Calculated properties

| Crystal | Space group | System | Method | Remark | Result |
|---|---|---|---|---|---|
| parallel bilayer of PtSe2 on SnS2 in AbC CaB stacking | - | sites lettered from the bottom, anions in capitals, strained to a common lattice | optB86b-vdW | not checked against measurements; sensitive to the choice of valence shells | total energy referenced to the AbC AbC stacking order 98.59 meV per unit cell; perpendicular distance between facing atomic planes of neighbouring layers 3.702 Å |
| gas-phase ion-pair formation e⁻ + ZrMeCl2 → ZrMeCl⁺ + Cl⁻ + e⁻ | - | - | r2SCAN-D4//ωB97X-D3(BJ) | not checked against measurements | minimum energy thermochemically required for the reaction at 0 K 8.46 eV |
| Mo(HF)NF3 adsorbate on the mixed molybdenum/nitrogen termination of beta-Mo2N(001) | - | - | rev-vdW-DF2 | some starts fell apart, so it may be short-lived | nearest-neighbor distance from adsorbate Mo to surface Mo 2.71 Å; shortest adsorbate-to-substrate F–Mo bond distance 2.09 Å; shortest adsorbate-to-substrate N–Mo bond distance 2.00 Å; r_max(Mo–F), adsorbate-internal bonds 2.48 Å; length of the F–H bond in the adsorbed state 0.98 Å; length of the Mo–N bond in the adsorbed state 1.79 Å |
| free pair of neutral fluorine and sulfur atoms | - | lowest electronic state found, classical scattering by the repulsive part of the potential, by centre-of-mass energy | scalar-relativistic MP2 | not checked against measurements | diffusion cross-section Q⁽¹⁾ at E = 100 eV 2.05 Å²; diffusion cross-section Q⁽¹⁾ at E = 300 eV 1.23 Å²; diffusion cross-section Q⁽¹⁾ at E = 1000 eV 0.526 Å²; diffusion cross-section Q⁽¹⁾ at E = 3000 eV 0.210 Å² |
| hydroxylated α-Al2O3(0001) surface with 15.3 bridging OH groups per nm² | - | band of the torsion of OH bonded to Mo (mixed with the bend of OH bonded to two Al; one mode per cell) at the reacting site after the step O-MoF5* + H2O → O-MoF4(OH)* + HF (earlier: MoF6 binds at O-H and loses F as HF), 1.4 nm² cell | DFT (PBEsol) | not checked against measurements; the product may have lower forms; less sure, as it couples to atoms that were held | IIR per cell (E ⊥ surface) 0.9 km/mol |
| IrO2 | P4_2/mnm, #136 | F at a vacancy trap on the O sublattice, F next to 3 Ir and 1 O, including the vacancy's formation, F taken from F2 gas, removed O referred to the pure element | PBEsol on rescaled r2SCAN geometries | not checked against measurements | solution energy without ZPE correction 0.55 eV; solution energy E_sol with r²SCAN ZPE 0.59 eV |
| (10-10) face of wurtzite-phase ZnO, initially adsorbate-free, following hydrogen uptake of 1.5 atoms/nm² | - | 1.34 nm² cell | rev-vdW-DF2//r2SCAN+rVV10 | - | vacuum level shift relative to the unmodified surface, referenced to the electrostatic potential deep in the slab 0.08 eV |
| α-GeSe | Pnma | Ti on Ge's site, with the pure elements as reservoirs | HSE06 hybrid DFT | a hybrid suits this metal reservoir poorly; not checked against measurements | formation energy for EF in the middle of the band gap -1.30 eV; equilibrium charge state for a mid-gap Fermi level 0.00 e; formation energy in the +1 charge state with the Fermi level at the valence band maximum -1.87 eV; formation energy in the 0 charge state with the Fermi level at the valence band maximum -1.30 eV; formation energy in the -2 charge state with the Fermi level at the valence band maximum 1.34 eV |
| amorphous ternary oxide containing indium and zinc in a mole ratio of 1 to 3 | - | Zn atom (neighbours O at 1.94, 1.95, 1.97 and 2.03 Å; H at 1.85 Å; nearest metal Zn at 2.70 Å; 1.85 Å from the defect) at interstitial H (charge 0; as H on metal; nearest metals Zn at 1.7 Å, Zn at 1.9 Å, In at 2.1 Å, In at 2.7 Å and Zn at 3.1 Å) | LAK on r2SCAN geometries | a learned potential made the glass; the structure isn't a minimum in HSE06; the isotropic part lacks core polarization; this form is never the stable one in HSE06 | isotropic ⁶⁷Zn hyperfine coupling constant -36.0 MHz; ⁶⁷Zn HFC tensor principal value of least magnitude -24.2 MHz; ⁶⁷Zn hyperfine tensor eigenvalue of second-largest magnitude -38.7 MHz; principal ⁶⁷Zn HFCC (largest in magnitude) -45.0 MHz |
| aminated monoclinic HfO2(001), with 3.8 bridging NH2 and 3.8 bridging OH per nm² | - | band of the twist of NH2 bonded to two Hf (mixed with the wag of NH2 bonded to two Hf; 4 modes per cell), 1.1 nm² cell | DFT (PBEsol) | not checked against measurements; rough, from few k-points | sum of the two in-plane components of the infrared intensity per cell 320 km/mol |
| single Ti atom on unsupported 1H-phase MoSe2 monolayer with a pore left by removing one Mo and its full shell of six Se | - | - | HSE06+rVV10 on r2SCAN+rVV10 geometries | the same calculation in r2SCAN+rVV10 missed its lab check; the empty opening is metastable | depth of the deepest binding site below the free-atom energy (positive if bound) 6.68 eV; ΔE at the most stable site, relative to an adatom on the defect-free sheet -4.82 eV |
| one silver atom on free-standing monolayer 1H-MoS2 with one molybdenum vacancy | - | - | rev-vdW-DF2 on r2SCAN+rVV10 geometries | not checked against measurements; leaving the opening costs more | permeation barrier across the sheet, referenced to the landing site 0.03 eV |
| gas-phase dissociation HfCl4(NMe3) → HfCl3(NMe3) + Cl | - | - | r2SCAN-D4//ωB97X-D3(BJ) | not checked against measurements | bond cleavage energy at 0 K 5.10 eV |
| gas-phase dissociative electron attachment e⁻ + HNsBu2 → CH3CH2CH(CH3)NHC(CH3)CH2CH3⁻ + H | - | parent molecule: di-sec-butylamine | ωB97M-V//ωB97X-D3(BJ) | not checked against measurements | minimum energy thermochemically required for the reaction at 0 K 3.83 eV |
| Hf2CuSb3 | P-4m2, #115 | r2SCAN structure | LAK | - | Sharvin conductance per unit area through the (001) plane 0.257 ×10¹⁵ S/m²; Sharvin conductance per unit area through the (100) plane 0.496 ×10¹⁵ S/m²; Sharvin conductance per unit area through the (110) plane 0.461 ×10¹⁵ S/m²; Sharvin conductance per unit area through the (101) plane 0.468 ×10¹⁵ S/m²; Sharvin conductance per unit area through the (111) plane 0.451 ×10¹⁵ S/m² |
| Si–O bond scission by HF in water for the SiH2(OH)–OSiH3 cluster model of hydrogen silsesquioxane (HSQ) | - | 3 further explicit waters, etchant at 1 mol/L, associative path | r2SCAN-D4/SMD//B3LYP-D4 | this method missed its lab check | Gibbs free energy of association of the separated reactants into the reactant complex at 25 °C 17.4 kJ mol⁻¹; Gibbs activation energy ΔG‡ of TS1 measured from the separate reactants (2 H transfers with formation of the Si-F bond, 25 °C) 37.2 kJ mol⁻¹; ΔG for forming the first intermediate, an adduct, from the separate reactants at 25 °C 35.8 kJ mol⁻¹; ΔG(IM2) relative to isolated reactants (adduct, T = 25 °C) 30.4 kJ mol⁻¹; ΔG(separated reactants → product complex) at 25 °C 14.4 kJ mol⁻¹ |
| elementary step TaF3* → TaF2* + F* on the N-terminated (10-11) surface of ε-phase TaN | - | - | harmonic transition-state theory on RPBE//rev-vdW-DF2 | - | log10 of the forward rate constant in s⁻¹ at 200 °C 9.2; log10 of the forward rate constant in s⁻¹ at 300 °C 9.8; log10 of the forward rate constant in s⁻¹ at 400 °C 10.3; log10 of the reverse rate coefficient in s⁻¹ per surface site at 300 °C, for unit coverages of the reacting species 3.9; reactive sticking coefficient at 300 °C (log10) 0.0 |
| CH2CCH adsorbed on Ir(211) | - | - | optB88-vdW//rev-vdW-DF2 | the same calculation in rev-vdW-DF2 missed its lab check | formation energy ΔEf with respect to gaseous CH4 and H2 2.14 eV |
| anatase TiO2/HfO2 (001) superlattice | - | 2 and 2 cation planes in turn, stress-free, space group P21/m, the ideal anatase cell's axes a ≤ b | PBEsol on r2SCAN+rVV10 geometries | this method missed its lab check | electronic dielectric constant along a 5.26; relative permittivity at optical frequencies for E ∥ b 5.14; ε∞ along c 4.89 |
| one added water molecule (whole or as two hydroxyls) in amorphous In-Ga oxide (In:Ga = 1:1) | - | at a site beside a void where it rests at charge 0 as two hydroxyls, with O bonded to In at 2.13 Å, In at 2.21 Å, and O bonded to In at 2.13 Å, In at 2.14 Å | DD-PBE0 | a learned potential made the glass; not checked against measurements, and a related check on crystals missed; one site in one model | relative energy of the two-OH form (intact molecule taken as zero) -0.57 eV |
| aqueous-phase reaction between HF and GeF3(GeH3) forming GeF4 and GeH4 | - | undissociated molecules at 1 mol/L in pure water, no explicit solvent | LC-ωPBE-D3(BJ)/SMD//B3LYP-D4 | checked against only a few measurements; the continuum hydrates HF too weakly | change in Gibbs energy on reaction at 25 °C 32.8 kJ mol⁻¹ |
| o-Hf0.25Zr0.75O2 (Pca2₁, polar) with 1.56% of O sites vacant and uncompensated | - | stress-free, one quasi-random Zr24Hf8O63 cell, single domain, axis 1 the long one and 3 along the polarization as counted from fluorite | r2SCAN+rVV10 | not checked against measurements | piezoelectric modulus e33 -1.78 C m⁻²; piezoelectric modulus e31 -1.55 C m⁻²; piezoelectric modulus e32 -1.76 C m⁻²; piezoelectric modulus e15 -0.23 C m⁻²; piezoelectric modulus e24 0.70 C m⁻² |
| (110)-oriented 180° domain boundary in polar orthorhombic ZrO2, space group Pca2_1 | - | with the tetragonal pattern kept and the polar layers shifted by half a cell | LDA on r2SCAN+rVV10 geometries | not checked against measurements | domain wall energy 345.7 mJ/m²; barrier for rigid one-step wall motion, O staying in its cation tetrahedron 12.1 mJ/m² |
| gaseous ReCl4 | - | - | PBE0-D3(BJ) | a ground state's spin is unsure | d(Re-Cl), centre to ligand 2.228 Å; intrinsic atomic orbital (IAO) charge of the central Re atom 1.15 e; atoms-in-molecules (AIM) charge of the central Re atom 1.74 e |